First-principles data

| Crystal | Space group | Case | Functional | Remark | Surface energy [J/m²] | observed |
|---|---|---|---|---|---|---|
| MgCd2Zn3O6 | P31m | (10-10) surface, 5.1 Å film | DFT-r2SCAN | - | 1.02 | - |
| CsCl-type CsI | Pm$\bar{3}$m, cubic | (110) surface plane, 13.2 Å thick film | PBE+rVV10L | doubtful: it includes the strain energy of another functional's geometry | 0.18 | - |
| Ta$_3$CN$_2$ | Amm2, orthorhombic | (010) surface plane, 9.2 Å thick film | DFT (LDA) | doubtful: it includes the strain energy of another functional's geometry | 3.70 | - |
| bcc In | - | (001) surface plane, 9.3 Å thick film | r²SCAN+D4 | - | 0.49 | In (I4/mmm): mean surface energy 0.63 J/m² (generally measured just below the melting point) |
| Mg$_3$Zn$_2$O$_5$ | Immm, orthorhombic | (001) surface plane, 22.5 Å thick film | rigid-ion Morse (force field) | - | 1.99 | - |
| C54 TiSi$_2$ | Fddd, orthorhombic | (001) surface plane, 6.4 Å thick film | DFT-PBE | doubtful: it includes the strain energy of another functional's geometry | 1.89 | - |
| alpha-GeTe | R3m | (11-20) surface, 16.6 Å film | DFT-PBE | doubtful: it includes the strain energy of another functional's geometry | 0.19 | - |
| Ga$_2$InSb$_3$ | P3m1, trigonal | (11$\bar{2}$0) surface plane, 8.8 Å thick film | PET-MAD-S 1.6 (machine-learned potential) | - | 0.49 | - |